DFT results

ωB97X-D3(BJ) run on gas-phase oxidative addition of CH₃OH at Rh(C₂H₄)(acac) to form RhH(C₂H₄)(CH₃O)(acac), acac: acetylacetonate finished: Hirshfeld charge of the rhodium atom in the product = 0.48 e
ωB97X-D3(BJ) run on gas-phase oxidative addition RhCp + HF → RhHCpF finished: Hirshfeld charge of the rhodium atom in the product = 0.37 e